Relaxed structures from a DFT study of Ga on Si's site near the interface of SiO2 on the polar faces of GaN

They can include metastable forms and reference structures, such as a clean host or a free molecule. Learned potentials proposed many of the starting structures, and made any amorphous part.

A periodic cell (Ga159H12N150O146Si65, charge +1), relaxed in HSE06:
532
Lattice="11.0371 11.4701 0 -11.9201 11.4701 0 0.483 -0.349 25.1699" pbc="T T T"
N -9.15 8.89 0.44
N -3.029 7.213 0.488
N -3.361 18.714 0.528
N 4.594 11.07 0.639
N -6.866 11.182 0.609
N -2.114 4.182 0.708
N 0.086 6.498 0.743
N -6.064 8.052 0.671
N -2.511 15.65 0.684
N -5.667 16.446 0.739
N 5.8 16.36 0.734
N 2.799 17.223 0.694
N -0.284 17.96 0.719
N 5.49 7.999 0.781
N 2.42 8.621 0.791
N -0.738 9.541 0.827
N 1.488 11.856 0.812
N 0.598 14.918 0.819
N -1.177 21.058 0.838
N -1.17 1.191 0.906
N 1.009 3.495 0.863
N 3.163 5.808 0.852
N 7.737 10.339 0.866
N -3.736 10.363 0.857
N -10.016 11.974 0.856
N -1.56 12.639 0.892
N -4.693 13.435 0.878
N 6.749 13.389 0.894
N -7.785 14.249 0.973
N 3.675 14.171 0.965
Ga -7.387 9.4 1.211
Ga -3.478 5.444 1.263
Ga -1.263 7.74 1.297
Ga -4.283 8.562 1.32
Ga 4.215 9.319 1.342
Ga 1.046 10.047 1.322
Ga -10.42 10.124 1.324
Ga -0.764 16.209 1.343
Ga -3.856 16.924 1.263
Ga 1.471 18.558 1.259
Ga -1.595 19.226 1.293
Ga -2.514 2.426 1.444
Ga -0.387 4.737 1.378
Ga 5.015 6.259 1.45
Ga 7.247 8.535 1.382
Ga -5.134 11.62 1.387
Ga 6.317 11.576 1.384
Ga 3.308 12.325 1.376
Ga -8.186 12.406 1.36
Ga -2.895 13.902 1.423
Ga 2.346 15.475 1.414
Ga 4.564 17.702 1.352
Ga 0.555 1.718 1.507
Ga 2.762 3.997 1.471
Ga -1.996 10.884 1.499
Ga 9.467 10.892 1.504
Ga 0.174 13.145 1.471
Ga -6.002 14.717 1.488
Ga 5.438 14.662 1.517
Ga 1.758 6.956 1.581
N -7.373 9.344 3.21
N -3.838 16.976 3.248
N 1.478 18.534 3.241
N -0.338 4.728 3.334
N -3.418 5.504 3.252
N -6.483 6.273 3.295
N -1.231 7.773 3.273
N -4.283 8.547 3.272
N 7.221 8.536 3.326
N 4.119 9.307 3.312
N 1.048 10.043 3.278
N -10.44 10.092 3.282
N -5.148 11.61 3.339
N -8.228 12.386 3.332
N 3.25 12.353 3.345
N 2.34 15.457 3.349
N -0.749 16.197 3.302
N -1.637 19.256 3.264
N 0.584 1.691 3.423
N 2.77 3.985 3.393
N 4.986 6.257 3.377
N -2.038 10.843 3.417
N 9.431 10.851 3.424
N 6.322 11.589 3.351
N 0.172 13.138 3.393
N -2.939 13.91 3.373
N 8.511 13.909 3.39
N -6.027 14.684 3.41
N 5.432 14.667 3.43
N 1.865 7.013 3.457
Ga -6.062 8.065 3.915
Ga -9.114 8.833 3.926
Ga 2.788 17.251 3.936
Ga -0.293 17.994 3.904
Ga -1.186 1.176 4.034
Ga 0.998 3.479 4.019
Ga -2.115 4.239 3.972
Ga -5.165 5.006 3.973
Ga 3.237 5.747 4.039
Ga 0.065 6.504 4.011
Ga -2.987 7.267 3.951
Ga 5.449 8.044 3.987
Ga 2.368 8.818 4.006
Ga -0.724 9.537 3.965
Ga -3.83 10.325 3.967
Ga 7.653 10.323 3.992
Ga -6.919 11.1 3.955
Ga 4.565 11.086 3.997
Ga 1.486 11.838 3.971
Ga -9.996 11.867 3.969
Ga -1.606 12.643 4.015
Ga -4.708 13.39 3.998
Ga 6.75 13.373 4.012
Ga -7.809 14.165 4.005
Ga 3.649 14.155 3.997
Ga 0.577 14.942 3.98
Ga -2.519 15.714 3.953
Ga -5.577 16.474 3.998
Ga -3.378 18.734 3.96
Ga -1.156 21.025 3.959
N 1.001 3.468 5.944
N -2.108 4.246 5.919
N -5.171 5.006 5.918
N 0.111 6.516 5.948
N -2.975 7.28 5.907
N 5.442 8.047 5.942
N -6.049 8.056 5.885
N -9.119 8.835 5.886
N 2.359 8.829 5.945
N -0.721 9.554 5.91
N -3.834 10.327 5.918
N 7.646 10.326 5.941
N -6.923 11.098 5.915
N 4.556 11.091 5.949
N 1.459 11.844 5.919
N -10.016 11.861 5.918
N -4.733 13.395 5.933
N 6.736 13.387 5.945
N 3.64 14.164 5.945
N 0.565 14.93 5.911
N -2.535 15.718 5.902
N -5.597 16.475 5.939
N 2.795 17.237 5.881
N -0.3 17.992 5.872
N -3.396 18.745 5.915
N -1.16 21.032 5.906
N -1.187 1.168 5.975
N 3.242 5.757 5.959
N -1.62 12.635 5.959
N -7.828 14.173 5.952
Ga 1.907 7.033 6.542
Ga -2.057 10.824 6.544
Ga -2.967 13.926 6.531
Ga 8.498 13.923 6.544
Ga 2.315 15.469 6.546
Ga -0.759 16.202 6.525
Ga 1.476 18.513 6.499
Ga -1.63 19.262 6.542
Ga 0.6 1.674 6.575
Ga 2.756 3.985 6.586
Ga -0.338 4.718 6.568
Ga -3.427 5.51 6.598
Ga -6.49 6.277 6.564
Ga 5.004 6.267 6.61
Ga -1.22 7.798 6.57
Ga 7.209 8.548 6.591
Ga -4.291 8.554 6.57
Ga -7.358 9.318 6.565
Ga 4.127 9.312 6.606
Ga -10.451 10.088 6.574
Ga 1.018 10.084 6.602
Ga 9.426 10.822 6.555
Ga -5.154 11.606 6.559
Ga 6.325 11.603 6.582
Ga -8.258 12.37 6.553
Ga 3.215 12.366 6.56
Ga 0.163 13.144 6.564
Ga -6.047 14.69 6.564
Ga 5.42 14.691 6.551
Ga -3.848 16.978 6.603
N 1.49 18.517 8.425
N 0.61 1.669 8.527
N 2.719 4.006 8.518
N -0.338 4.71 8.5
N 1.929 7.042 8.461
N -1.219 7.8 8.511
N -4.28 8.559 8.531
N 7.207 8.556 8.549
N -7.347 9.317 8.537
N -2.041 10.812 8.49
N 9.441 10.812 8.499
N -5.15 11.611 8.512
N 6.328 11.609 8.532
N -8.272 12.374 8.501
N 3.202 12.371 8.506
N 0.17 13.139 8.518
N -2.991 13.926 8.457
N 8.482 13.925 8.468
N -6.069 14.701 8.506
N 5.404 14.701 8.496
N 2.278 15.483 8.484
N -0.775 16.185 8.467
N 4.55 17.745 8.525
N -1.648 19.269 8.492
N 0.581 21.565 8.546
N -3.446 5.509 8.558
N 4.998 6.27 8.561
N 4.134 9.314 8.57
N 1.017 10.092 8.567
N -3.88 16.978 8.562
Ga 0.157 6.519 9.02
Ga -1.647 12.644 9.011
Ga 9.83 12.644 9.018
Ga -0.277 17.989 9.001
Ga -2.11 4.22 9.141
Ga -6.927 11.134 9.112
Ga 4.549 11.136 9.13
Ga -4.748 13.418 9.124
Ga 6.723 13.421 9.13
Ga -7.863 14.196 9.068
Ga 3.608 14.201 9.051
Ga -2.54 15.69 9.132
Ga 1.898 20.267 9.131
Ga 0.977 3.456 9.207
Ga 3.22 5.77 9.196
Ga -2.972 7.284 9.206
Ga -6.017 8.027 9.2
Ga 5.471 8.025 9.223
Ga 2.337 8.794 9.156
Ga -0.734 9.546 9.218
Ga -3.803 10.343 9.163
Ga 7.681 10.342 9.172
Ga -10.008 11.867 9.225
Ga 1.468 11.869 9.232
Ga 0.538 14.932 9.181
Ga 5.82 16.457 9.237
Ga 2.776 17.244 9.168
Ga -3.398 18.753 9.203
Ga -1.165 21.014 9.207
Ga -5.647 16.454 9.257
N 0.221 6.524 10.883
N -1.685 12.656 10.887
N 9.792 12.659 10.892
N -7.93 14.23 10.948
N 3.54 14.233 10.93
N -0.222 17.991 10.867
N -2.126 4.21 11.075
N 3.23 5.767 11.115
N 2.378 8.801 11.098
N -3.739 10.371 11.108
N 7.744 10.374 11.115
N -6.946 11.153 11.089
N 4.532 11.157 11.105
N -4.793 13.427 11.068
N 6.68 13.433 11.074
N -2.564 15.678 11.071
N 2.783 17.239 11.089
N 1.934 20.273 11.076
N 0.895 3.432 11.223
N -2.975 7.272 11.177
N -5.998 8.053 11.217
N 5.487 8.056 11.235
N -0.695 9.489 11.243
N 0.453 14.904 11.202
N 5.769 16.431 11.248
N -3.407 18.743 11.176
N -1.128 20.959 11.242
N -9.99 11.881 11.277
N 1.486 11.88 11.286
N -5.704 16.43 11.268
Ga -7.35 9.345 11.459
Ga 4.131 9.348 11.474
Ga -0.38 4.848 11.617
Ga -0.819 16.318 11.61
Ga 0.434 1.574 11.704
Ga -1.136 7.599 11.674
Ga -1.945 10.911 11.678
Ga 9.54 10.912 11.674
Ga -5.124 11.632 11.687
Ga 6.358 11.636 11.688
Ga -8.17 12.517 11.722
Ga 3.304 12.526 11.729
Ga -0.008 13.05 11.69
Ga -2.999 13.885 11.657
Ga 8.477 13.888 11.661
Ga -6.196 14.59 11.721
Ga 5.271 14.596 11.708
Ga -1.571 19.07 11.669
Ga 2.719 3.999 11.792
Ga -3.467 5.453 11.771
Ga 1.895 7.002 11.794
Ga 2.273 15.473 11.775
Ga -3.899 16.925 11.775
Ga 1.453 18.474 11.771
Ga -4.214 8.623 11.878
Ga 7.274 8.624 11.881
Ga 1.088 10.032 11.906
Ga 0.656 21.506 11.902
Ga 4.91 6.278 11.98
Ga 4.464 17.743 11.957
O -0.869 6.059 13.061
O -1.303 17.524 13.063
O -0.991 11.794 13.184
O 10.512 11.806 13.178
O -7.017 13.525 13.195
O 4.413 13.537 13.184
H 2.736 3.932 13.319
H 1.684 6.925 13.308
H 2.284 15.409 13.305
H 1.232 18.416 13.285
O -5.315 11.287 13.418
O 6.199 11.317 13.425
O -3.001 13.458 13.416
O 8.496 13.467 13.42
O -3.307 5.308 13.56
O 1.433 9.711 13.642
O -9.995 9.775 13.642
O -3.748 16.804 13.566
O -4.092 8.944 13.669
O 7.408 8.955 13.669
O 4.754 6.455 13.802
O 4.314 17.86 13.781
Si -1.893 5.593 14.248
Si -2.126 12.396 14.247
Si 9.375 12.405 14.243
Si -2.327 17.055 14.252
Si -4.44 10.357 14.386
Si 7.068 10.369 14.383
O -3.027 11.134 14.737
O 8.488 11.132 14.732
Si -6.968 13.888 14.799
Si 4.484 13.91 14.786
Si -9.111 9.501 14.941
Si 2.33 9.489 14.941
O 3.524 10.605 14.887
O -5.894 15.116 14.911
O 5.587 15.114 14.861
O -1.798 15.711 14.949
O 2.688 19.549 14.933
O -1.343 4.269 14.964
O 3.071 8.057 15.034
O -7.954 10.645 14.986
Si 3.449 18.137 15.117
Si 3.899 6.675 15.154
O 2.819 5.454 15.316
O -1.899 6.841 15.279
O -8.44 14.34 15.284
O 3.041 14.392 15.325
O 2.333 16.952 15.302
O -2.313 18.271 15.319
O -0.91 1.688 15.457
O -1.373 13.147 15.462
O 0.964 3.498 15.675
O -5.408 10.231 15.692
O 6.08 10.245 15.677
O -6.493 12.667 15.73
O 4.952 12.663 15.681
O 0.512 14.956 15.671
Si -0.603 3.211 15.927
Si 2.486 3.987 15.897
Si 4.706 11.076 15.898
Si -1.055 14.669 15.927
Si 2.015 15.493 15.92
O -4.155 5.848 16.023
Si -6.754 11.085 15.982
Si 6.307 15.787 16.149
O -4.577 17.29 16.067
Si -5.173 15.769 16.208
O 1.43 9.681 16.257
O 1.045 21.064 16.276
Si -3.01 6.951 16.434
O -6.746 6.753 16.541
Si -3.434 18.393 16.464
O 4.767 6.753 16.567
O -3.362 8.52 16.663
O 8.132 8.496 16.657
O -4.042 14.752 16.736
O 7.445 14.778 16.679
O -1.129 9.992 16.767
O -1.475 21.295 16.818
O 5.158 15.89 17.291
Si 0.325 9.614 17.399
O 4.169 10.826 17.399
O -6.313 15.893 17.355
O -1.151 3.349 17.462
O 2.664 4.04 17.479
Si 8.974 9.63 17.465
Si -2.569 9.698 17.458
O -7.234 10.844 17.509
O -1.589 14.826 17.466
O 2.135 15.593 17.505
Si -0.003 21.039 17.468
O 8.081 10.963 17.644
O -3.529 10.977 17.691
Si 4.788 17.373 17.85
Si 5.233 5.911 17.896
O -2.417 6.462 17.856
O -2.856 17.951 17.908
Si -2.684 3.201 18.023
O 0.229 8.099 18.013
Si -3.107 14.671 18.064
O 0.071 19.605 18.235
O 0.753 10.718 18.525
O -10.665 10.762 18.511
O -4.924 6.407 18.682
Si 2.655 4.863 18.844
O 6.558 6.391 18.765
O -3.329 13.285 18.842
O 8.1 13.281 18.786
O 3.984 5.798 18.919
Si 4.393 11.312 18.917
Si 7.521 11.787 18.935
Si 2.268 16.312 18.924
O 3.599 17.239 18.93
O 1.32 5.777 18.973
Si -3.393 5.95 19.043
O 9.329 9.194 18.992
O -2.137 9.265 18.967
Si -7.095 11.393 19.022
Si -3.983 11.822 19.011
O -3.153 4.346 19.078
O 5.931 11.753 19.053
O -3.568 15.823 19.116
Si -3.809 17.427 19.11
O -5.569 11.882 19.198
O 3.512 12.634 19.226
O -8.028 12.708 19.225
O 1.006 17.279 19.228
Si 0.805 7.278 19.284
Si 0.556 18.796 19.55
O 2.137 8.114 19.651
O 2.712 3.696 19.942
O 3.979 10.039 19.862
O 2.384 15.084 19.948
Si -10.826 11.32 20.023
Si 0.671 11.281 20.046
O -7.492 10.184 20.055
O 1.508 1.401 20.188
Si -8.958 13.601 20.216
O 1.833 19.575 20.164
Si -2.113 10.123 20.343
Si 9.345 10.109 20.331
O -3.407 11.079 20.339
O 8.062 11.076 20.294
O 1.193 12.791 20.283
Si 2.651 13.533 20.271
O -2.925 6.605 20.435
O -0.306 7.172 20.492
O -0.852 11.114 20.532
O 10.606 11.1 20.475
O -3.291 18.053 20.511
Si 2.759 9.263 20.572
O -0.677 18.702 20.615
Si -8.658 9.431 20.909
O 1.613 10.335 20.97
O -9.882 10.481 21.027
Si -1.743 7.367 21.23
Si -2.127 18.878 21.283
O -2.062 8.941 21.43
O -2.54 20.436 21.459
O 3.501 13.629 21.641
O -8.205 13.661 21.632
O 3.025 8.462 21.972
O 4.939 11.518 22.294
O -8.249 8.988 22.422
O -6.318 11.998 22.505
O -1.843 6.764 22.77
Si 4.43 12.95 22.762
Si -7.231 13.262 22.825
O -2.07 18.375 22.858
Si 2.153 8.542 23.296
O 5.232 8.897 23.278
O 0.779 7.743 23.354
O -5.816 9.078 23.447
O 5.618 13.759 23.512
O -6.46 14.535 23.49
O 4.497 16.017 23.463
O -0.883 16.126 23.548
O 1.9 16.547 23.546
O 0.727 19.148 23.526
O -1.726 2.222 23.633
O -3.109 4.458 23.648
O -0.419 4.569 23.563
O 2.294 5.337 23.554
O -4.54 6.615 23.618
O 0.776 12.364 23.616
O -1.879 13.656 23.573
O -3.553 15.544 23.576
O -4.601 17.794 23.575
O 1.079 1.176 23.748
O 4.943 5.886 23.685
Ga 5.512 10.586 23.728
O -3.205 8.639 23.825
O 8.116 8.595 23.835
O 9.841 10.615 23.831
Ga -5.845 10.842 23.79
O 7.248 11.132 23.838
O -4.065 11.256 23.836
O 3.822 18.45 23.793
Si 1.891 20.202 23.774
Ga 0.603 5.991 23.928
Si -2.971 7.051 23.904
O 2.099 10.035 23.861
O -9.783 10.236 23.883
O -1.522 10.56 23.855
Ga 6.156 15.506 23.942
Ga -5.287 15.932 23.937
Ga 0.336 17.4 23.918
Ga 5.943 7.498 23.995
O 3.339 12.494 23.952
O -8.262 12.603 23.956
Si -2.071 15.17 24.02
Si -3.219 18.553 23.966
Ga -0.663 0.861 24.104
Si -1.706 3.76 24.059
Si -5.753 7.641 24.068
Ga -0.955 12.256 24.091
Si 3.348 16.904 24.065
Si 2.022 11.624 24.226
Si 8.387 10.134 24.272
Si -3.011 10.156 24.262
Si -9.613 11.787 24.271
Si 3.513 5.879 24.363
O 3.068 7.717 24.576
H 1.49 3.078 25.013
H -0.348 9.294 24.982
H 7.195 13.012 25.039
H -4.183 13.057 25.025
H 1.1 14.546 24.967
H -0.746 20.81 24.992
H 4.231 13.82 25.12
H -7.236 13.988 25.129
